[AM05] Ga2PSb [P3m1] (remark: doubtful): density of states within about 0.2 eV of the Fermi level = 0.044 states/eV per atom
[DFT-r2SCAN] Zr3Nb2N5 [R-3m]: density = 7.643 g/cm³, mean distance to the nearest neighbour = 2.249 Å, lattice constant a = 3.194 Å, mean distance from the Zr site to its 6 nearest neighbours = 2.279 Å
[PBE+D3(BJ)] Al4Se3S [P3m1]: hole mass (harmonic mean over directions) = 0.463 m_e, shear modulus (Hill average) = 18.81 GPa, Young's modulus (Hill average) = 47.10 GPa, elastic constant C11 = 96.56 GPa, elastic constant C12 = 25.74 GPa
[DFT (LDA)] PbTiO3 [P4mm], +3.6% biaxial strain in the (001) plane (remark: without LO-TO splitting): highest zone-center phonon = 581 cm-1 [experimental value: unstrained PbTiO3 (tetragonal, P4mm): highest zone-centre phonon = 794 cm⁻¹ (single crystal, A1(LO3) mode, Raman)]
[PW91] NdBi2O4Br [P4/mmm] (remark: doubtful): density of states within about 0.2 eV of the Fermi level = 1.861 states/eV per atom, spin polarisation near the Fermi level = 98.77 %
[PET-OMat-S (machine-learned potential)] Cd3Zn3TeS2Se3 [P31m]: elastic constant C44 = 17.13 GPa, Poisson's ratio (Hill average) = 0.324, longitudinal speed of sound in a polycrystal = 3.876 km/s, transverse speed of sound in a polycrystal = 1.977 km/s, elastic Debye temperature = 221.6 K
[DFT-PBEsol] scandium tantalate (ScTaO4) [P-4m2]: calculated band gap = 2.56 eV
[MACE-MPA-0 (machine-learned potential)] TlLiTi4O8 [F-43m] (remark: without LO-TO splitting): highest zone-center phonon = 603 cm-1
[PBE+D3(BJ)] AgO4I [I-42m], +2.4% biaxial strain in the (001) plane, other dimensions held: energy relative to the unstrained cell = 4.761 meV/atom, mean in-plane stress, positive in tension = 2.024 GPa
[TASK] KLaSn2O6 [P4/mmm], +1.5% uniaxial strain along [001]: calculated band gap = 2.86 eV
[PET-OMat-S (machine-learned potential)] IrIn [Pm-3m], +1% biaxial strain in the (001) plane: energy relative to the unstrained cell = -0.185 meV/atom, mean in-plane stress, positive in tension = 0.346 GPa
[HSE06@PBE] Si2As2O [Cmc2_1]: calculated smallest direct gap = 2.042 eV
[SCAN] YLuCl6 [C2]: calculated band gap = 5.19 eV
[DFT-PBE] Zr2Fe3Si [P63/mmc]: largest spin moment on one atom = 1.650 μB
[HSE03] TiSnS4 [P-6m2], on the lattice of WSnS4: calculated band gap = 0.25 eV
[PET-MAD-S 1.6 (machine-learned potential)] CsTlIF2 [Imm2]: volume = 30.9 Å³/atom